* K2CaH2I2 [I4/mmm]: optB86b-vdW net magnetic moment μ 0.00 μB per atom
* NaMo₃S₃ [P6₃/m]: r²SCAN+rVV10 net magnetic moment μ 0.00 μB per atom
* LiMgPd₂ [Fm3̄m]: r2SCAN meta-GGA net magnetic moment μ 0.00 μB per atom
* NaAg3O2 [Ibam]: HSE06 hybrid DFT net magnetic moment μ 0.00 μB per atom